[r²SCAN] Ba4Mg4Si3Ge (No. 6): average bond length from Si to its 4 closest atoms = 2.898 Å, average bond length from Ge to its 4 closest atoms = 2.921 Å